First-principles data

At the r²SCAN level, a (10-11) slab of MAX-phase GaV2C (top layer half a layer of C, then Ga) shows an outer atoms move out from slab middle (C) of -0.17 Å.